formula & space group & theory & effective paramagnetic moment μ_eff of the isolated f-electron ion at 300 K [Bohr magnetons] \\
\hline
TmNa₃Sb₂ & Ia-3, cubic & the free ion's multiplets & 7.6 \\